Simulation summary

* symmetric [1-10] tilt grain boundary on the (112) plane of C11b MoSi$_{2}$ containing S in place of Si, solute coverage 1.22 atoms/nm²: r2SCAN (remark: not checked against measurements) segregation energy from the same sort of site in bulk MoSi$_{2}$ (negative if bound) at the most stable site -1.11 eV